bixbyite indium sesquioxide (Ia-3), tellurium at the oxygen position, total spin moment of 0 μB in the +4 charge state and 1 μB in the +3 charge state | r²SCAN (remark: it has rearranged away from the named sites; one charge is never the lowest (negative U); the host also self-traps holes; such barriers missed their lab check, and real ones can be far lower) | ΔEb for hole capture, q = +3 (classical, from potential energy curves along the configuration coordinate) 0.00 eV